Simulation summary

When the reaction Ru(EtCp)* → Ru* + (EtCp)* on Ru(0001) is calculated with rev-vdW-DF2 (remark: DFT didn't follow the whole path), the stretched Ru-C bond length in the TS geometry (bond breaking) is 2.73 Å, the imaginary frequency of the transition state (magnitude, rigid slab) is 58 cm^-1, the net QTAIM charge on the adsorbate in the transition state is -0.43 e and the ΔE_ZPE‡ for the forward reaction is -0.10 eV.